Simulation summary

We ran r²SCAN on the (213) surface of CaAg2Si2 [I4/mmm] and found that its specific surface energy is 1.05 J/m^2.
When the (20-21) facet of ordered ScIn1.5Al1.5S6 [P312, No. 149] is calculated with r²SCAN, the specific surface energy is 0.35 J/m^2.
We ran r2SCAN+rVV10 on the (101) surface of MgCdSn2P4 [I-4] and found that its specific surface energy is 0.88 J/m^2.
When the (001) surface of Ba2SrMgTe2S3 [P21/m] is calculated with r2SCAN+rVV10 (remark: perhaps lowered by a distortion), the specific surface energy is 0.40 J/m^2.
We ran r²SCAN on the (130) facet of Li5MgHf18N24 [Cmmm, No. 65] and found that its specific surface energy is 1.47 J/m^2.
When the (001) surface of U8VMo2Tc [Imm2] is calculated with r2SCAN+rVV10, the specific surface energy is 2.57 J/m^2.
We ran r²SCAN on the (100) facet of YTcRu [Amm2, No. 38] and found that its specific surface energy is 1.92 J/m^2.
We ran r²SCAN on the (101) facet of YWO3N [P4_1, No. 76] and found that its specific surface energy is 1.12 J/m^2.
We ran r²SCAN on the (110) facet of KMnTe2 [I-4m2, No. 119] and found that its specific surface energy is 0.08 J/m^2.
We ran r²SCAN on the (102) facet of Fe2Co [I4/mmm, No. 139] and found that its specific surface energy is 2.82 J/m^2.
We ran r²SCAN on the (001) surface of Ca3Ni8ScO16 [Pm] and found that its specific surface energy is 1.46 J/m^2.
When the (110) facet of CaV2O6 [C2/m, No. 12] is calculated with r²SCAN, the specific surface energy is 0.67 J/m^2.
We ran r²SCAN on the (021) facet of ordered Cu2Te2.5Se0.5 [Pmmn, No. 59] and found that its specific surface energy is 0.28 J/m^2.
We ran r2SCAN+U on the (10-10) surface of LiLuMo3O8 [P63mc] and found that its specific surface energy is 1.62 J/m^2.
When the (101) facet of ordered CsRb1.5K0.5TaO4 [P1, No. 1] is calculated with r²SCAN, the specific surface energy is 0.29 J/m^2.
When the (13-2) facet of ZnSc8Ti9N18 [C2/m, No. 12] is calculated with r²SCAN, the specific surface energy is 1.35 J/m^2.